Computed values

K₂SiO₃ (#36) by DFT (PBEsol) → mean electron effective mass 0.47 electron masses
Si₃Ge₂Sn (#156), biaxial ε_∥ = +1.2%, (101̄0) plane by SevenNet-0 (machine-learned potential) → energy relative to the unstrained cell 2.139 meV/atom, mean in-plane stress, positive in tension 1.214 GPa
rock-salt LaAs (Fm-3m) by revPBE (remark: doubtful) → density of states within about 0.2 eV of the Fermi level 0.079 states/eV per atom
Si2GeN4 (P1), +1% uniaxial strain along [010] by DFT (PBEsol) → lowest optical phonon at the zone centre (negative if imaginary) 143.7 cm⁻¹, mean electronic relative permittivity 4.608, long-wavelength refractive index (mean over directions) 2.147